At the DFT-r2SCAN level, K2CdSnS4 in C2 (+0.8% uniaxial strain along [010]) (remark: without LO-TO splitting) shows an ω_max(Γ) of 351 cm-1.